Q: What does HSE give for a neutral As monovacancy (VAs) (site 3 of 3) in Ga7As6Sb (Imm2, #44) (28 atoms per supercell)?
A: The theoretical gap between filled and empty levels is 0.000 eV.

Q: What does r²SCAN give for a neutral Sb monovacancy (VSb) (3-fold site) in a sheet of Sb2AsS2 (30-atom host supercell, chemical potentials taken from the elemental phases)?
A: The formation energy is 2.12 eV.